{"compound": "adsorbate-free Pt (111) facet", "system": "surface Pt atom (bonded to 9 Pt, and to Ru of the adsorbate; 0.1 Å above the adsorbate-free surface's top heavy atom) beside the adsorbed product of the step RuO4 → RuO3* + O*, areal coverage of 0.94 per square nanometer", "method": "PBEsol ΔSCF on r2SCAN+rVV10 geometries", "remark": "its lab check passed, but had no case like this; the program warned about the relaxation's electronic state; the product may have lower forms", "Pt 4f7/2 BE (vs. EF, one-point calibration to experiment) [eV]": 71.12, "XPS chemical shift of Pt 4f7/2 from the substrate component [eV]": 0.06}